Simulation summary

crystal & functional & remark & work of separation [J m⁻²] \\
\hline
Fm-3m Ca(111) on F-43m BAs(111)B & r2SCAN+rVV10 & this method failed a lab check: work of separation & 2.24 \\